DFT results

ordered Ga0.5Al0.5N (11-20) (space group P3m1), t_film = 7.9 Å by LDA => electron affinity (EA) 3.99 eV
Ga1 Gd1 Mg1 (10-10) (space group P-62m), t_film = 6.3 Å by PBEsol => magnetization M 2.53 Bohr magnetons per atom
ordered Hf0.5Zr0.5SeTe (space group P2/m), 2D form, 2 monolayers by PBE => workfunction 4.92 eV
Hf2 Se4 Te2 Ti1 (space group P3m1), Br_Te center (next to 3 Hf), dopant: Br, 12.5% by r2SCAN+D3(BJ) => unit-cell edge length a 3.738 Å, cell parameter along the c axis 19.09 Å, average distance from the dopant site to its 3 nearest neighbors 2.763 Å, relative variation of the volume per atom -0.852 %